First-principles data

Within HSE06, Li<sub>3</sub>BeO(PO<sub>4</sub>) (#33) is found to have a calculated minimum direct band gap of 7.64 eV and a density of 2.61 g/cm^3.